{"formula": "Rh2AgSi", "sg": "P4/mmm", "xc": "SCAN+rVV10", "remark": "doubtful: it includes the strain energy of another functional's geometry", "ΔHf [eV/atom]": -0.53}
{"formula": "HfSTe", "sg": "P3m1", "case": "2D form, 3 layers", "xc": "HSE12s", "ionization energy [eV]": 4.98}
{"formula": "InSn5", "sg": "Cmmm", "xc": "HSE", "calculated band gap [eV]": 0.00}
{"formula": "CdIn4P4Se", "sg": "R3m", "xc": "GGA-PBEsol", "bulk modulus B [GPa]": 63}
{"formula": "CoPt3", "sg": "Pm-3m", "case": "substitutional Hf impurity at the Co site (Hf_Co), 1 in 8", "xc": "r²SCAN", "a [angstrom]": 3.890, "mean distance between the dopant and its 12 nearest neighbours [angstrom]": 2.784, "change in average atomic volume [%]": 1.593}
{"formula": "Ga2AlN2As", "sg": "Pm", "xc": "r²SCAN+D4", "D(E) averaged from about 0.4 eV below to about 0.4 eV above EF [states/eV per atom]": 0.064}
{"formula": "Nb2Te", "sg": "P4/nmm", "case": "substitutional I impurity at the Te site (I_Te), 1 in 8", "xc": "r²SCAN+D3(BJ)", "D(E) averaged from about 0.4 eV below to about 0.4 eV above EF [states/eV per atom]": 0.649}
{"formula": "Cs7Fe4F15", "sg": "P21/c", "xc": "TPSS", "largest atomic spin magnetic moment [μB]": 3.661}